Calculated properties

Within r²SCAN, NaLa12Sn2VO24 (R3) is found to have a density of 5.72 g/cm³, an energy above competing phases of 109 meV/atom and a cohesive energy of 6.42 eV/atom.
Within r²SCAN, Au6Cu2HfPa3 (#191) is found to have a density of 15.47 g/cm³, an energy above competing phases of 81 meV/atom, a cohesive energy of 4.90 eV/atom and a states at Fermi level of 0.50 per eV per atom.
Within r²SCAN, TaKSi2O7 (#100) is found to have a density of 4.18 g/cm³, an energy above competing phases of -2 meV/atom and a cohesive energy of 6.47 eV/atom.
NiAl2O4 (Imma) was studied in r2SCAN+U, where its density equals 4.51 g/cm³ and its energy above competing phases equals 20 meV/atom. Experiment gives NiAl2O4 (Fd-3m) a density of 4.45 g/cm³ (293 K).
Within r²SCAN, Ti3Au4Sn4 (I-42m) is found to have a density of 9.42 g/cm³, an energy above competing phases of -12 meV/atom and a cohesive energy of 4.02 eV/atom.
Within r²SCAN, KB21H18 (#176) is found to have a density of 1.23 g/cm³, an energy above competing phases of -4 meV/atom and a cohesive energy of 4.52 eV/atom.
NaLiSiB3 (R-3m) was studied in r2SCAN+rVV10, where its density equals 1.93 g/cm³, its energy above competing phases equals 69 meV/atom and its cohesive energy equals 4.53 eV/atom.
Within r2SCAN+rVV10, Al7Ga6MoSb6As7O (#1) is found to have a density of 4.76 g/cm³ and a cohesive energy of 3.60 eV/atom.
TaCsSe3 (#36) was studied in r²SCAN, where its density equals 5.75 g/cm³, its energy above competing phases equals -40 meV/atom and its cohesive energy equals 4.43 eV/atom.
bixbyite In2O3 (#206) (treated as non-magnetic) was studied in r²SCAN, where its density equals 7.04 g/cm³ and its cohesive energy equals 4.51 eV/atom. Experiment gives In2O3 (D5_3, Ia-3) a density of 7.179 g/cm³. Experiment gives In2O3 (Ia-3) a cohesive energy of 4.49 eV per atom.
Within r2SCAN+rVV10, CsGaSe2O8 (#12) is found to have a density of 4.30 g/cm³, an energy above competing phases of -45 meV/atom and a cohesive energy of 3.95 eV/atom.
Within r²SCAN, Pd2MgLi2 (#166) is found to have a density of 5.59 g/cm³, an energy above competing phases of 44 meV/atom, a cohesive energy of 3.06 eV/atom and a states at Fermi level of 0.27 per eV per atom.
BaCuAl (P213) was studied in r²SCAN, where its density equals 4.74 g/cm³, its cohesive energy equals 3.38 eV/atom and its states at Fermi level equals 0.229 per eV per atom.
Sr4Li4Sb3As (#31) was studied in r2SCAN+rVV10, where its density equals 4.33 g/cm³, its energy above competing phases equals 13 meV/atom and its cohesive energy equals 3.28 eV/atom.
Sc2Pd2Se3 (#166) was studied in r²SCAN, where its density equals 6.50 g/cm³, its energy above competing phases equals 199 meV/atom and its cohesive energy equals 4.62 eV/atom.
Within r²SCAN, Y3Au7Sn3 (P63/m) is found to have a density of 12.03 g/cm³, an energy above competing phases of 11 meV/atom, a cohesive energy of 4.24 eV/atom and a states at Fermi level of 0.38 per eV per atom.
ZrTe3O8 (#206) was studied in r²SCAN, where its density equals 5.41 g/cm³, its energy above competing phases equals -22 meV/atom and its cohesive energy equals 4.69 eV/atom.
Within r²SCAN, ScGdRb2O4 (#7) is found to have a density of 4.30 g/cm³, an energy above competing phases of 81 meV/atom and a cohesive energy of 5.43 eV/atom.
Within r²SCAN, ordered In0.75Ga1.25O3 (#230) is found to have a density of 6.62 g/cm³, an energy above competing phases of 44 meV/atom and a cohesive energy of 4.73 eV/atom.
Within r2SCAN+U+rVV10, TiO4H4 (#43) is found to have a density of 2.94 g/cm³ and an energy above competing phases of 82 meV/atom.
Within r²SCAN, Hg3Ni2Ti (#227) is found to have a density of 12.89 g/cm³, an energy above competing phases of 152 meV/atom, a cohesive energy of 2.64 eV/atom and a states at Fermi level of 0.41 per eV per atom.
KLa2CuMo4O16 (P1) was studied in r²SCAN, where its density equals 4.93 g/cm³, its energy above competing phases equals 27 meV/atom and its cohesive energy equals 5.83 eV/atom.
Within r²SCAN, Al2Ga2Cu3 (#123) is found to have a density of 6.51 g/cm³, an energy above competing phases of 48 meV/atom, a cohesive energy of 3.64 eV/atom and a states at Fermi level of 0.27 per eV per atom.
Within r2SCAN+rVV10, Cd2Sr4As2Se3 (#164) is found to have a density of 5.16 g/cm³, an energy above competing phases of 1 meV/atom and a cohesive energy of 3.90 eV/atom.